MnFe$_{2}$B (#82), (110) facet, 11.8 Å thick layer / HSE / electronic density of states near the Fermi level (within about 0.2 eV): 0.230 states/eV per atom / near-E$_{F}$ spin polarization: 11.25 % / largest atomic spin magnetic moment: 3.961 μB
Sn$_{3}$Si$_{5}$CGe$_{7}$ (#8), neutral germanium vacancy defect (Vac$_{\mathrm{Ge}}$) (site 1 of 7), simulation box of 48 atoms / rSCAN / electronic density of states near the Fermi level (within about 0.4 eV): 0.143 states/eV per atom